First-principles data

formula & symmetry & theory & remark & E_form [eV atom⁻¹] \\
\hline
monoclinic Si₂H₂Cl₄ & P2₁/c, No. 14 & PET-MAD-S 1.6 (machine-learned potential) & doubtful: it includes the strain energy of another functional's geometry & -0.86 \\